Simulation summary

Co$_{2}$GaGe [Fm$\bar{3}$m] by PBEsol+DMFT -> largest persistent d-electron local moment in the paramagnet 0.355 Bohr magnetons, max. d-shell μ$_{inst}$ 1.375 Bohr magnetons, m*/m$_{band}$ 1.659
SrCaFe$_{4}$Ge$_{4}$ [Cmmm] by PBEsol+DMFT -> largest persistent d-electron local moment in the paramagnet 1.441 Bohr magnetons, max. d-shell μ$_{inst}$ 2.178 Bohr magnetons, m*/m$_{band}$ 3.174